| Formula | Symmetry | Case | Theory | Remark | Surface energy [J/m²] | experiment |
|---|---|---|---|---|---|---|
| IrCo<sub>3</sub>Zn<sub>2</sub>S<sub>8</sub> | R-3m, no. 166 | (10-14)-oriented surface, no spin | DFT (r2SCAN) | may be polar | 1.13 | - |
| LiFe4N4 | P-43m | (221) surface | DFT (r2SCAN) | - | 0.83 | - |
| magnesium telluride | P4<sub>2</sub>/mmc, no. 131 | (210)-oriented surface | r2SCAN+rVV10 | perhaps lowered by a distortion | 0.19 | - |
| titania | C2, no. 5 | (110)-oriented surface | DFT (r2SCAN) | - | 0.74 | TiO2 (rutile, P42/mnm): mean surface energy = 2.2 J/m² (anhydrous surface) |
| MnTiH | R3, no. 146 | (02-21)-oriented surface | DFT (r2SCAN) | - | 1.60 | - |
| Re3HSe4 | Cmcm | (001) surface | r2SCAN+rVV10 | - | 0.45 | - |
| calcium scandate | Pmmn, no. 59 | (101)-oriented surface | DFT (r2SCAN) | - | 1.21 | - |
| Pt<sub>4</sub>PdMn<sub>5</sub> | C2/m, no. 12 | (40-1)-oriented surface | DFT (r2SCAN) | - | 2.07 | - |
| SnCdSb<sub>2</sub> | P2<sub>1</sub>/c, no. 14 | (001)-oriented surface | r2SCAN+rVV10 | - | 0.39 | - |
| Nb<sub>3</sub>TiTe<sub>6</sub> | P6<sub>3</sub>22, no. 182 | (0001)-oriented surface | r2SCAN+rVV10 | - | 0.77 | - |
| Sn<sub>4</sub>GaSb | P6<sub>3</sub>mc, no. 186 | (20-21)-oriented surface | r2SCAN+rVV10 | - | 0.68 | - |
| D019 Fe3Ge | P63/mmc | (21-30) surface | DFT (r2SCAN) | - | 1.70 | - |
| MoC | I41md | (112) surface | DFT (r2SCAN) | - | 3.57 | - |
| o-lithium manganese(III) oxide | - | (010)-oriented surface | DFT (r2SCAN) | - | 0.41 | - |
| Sn<sub>5</sub>OsRu<sub>8</sub>ReTa<sub>3</sub>Lu<sub>2</sub> | Pmm2, no. 25 | (100)-oriented surface | DFT (r2SCAN) | - | 1.79 | - |
| Pd6FeTm | P4/mmm | (113) face | DFT (r2SCAN) | - | 1.69 | - |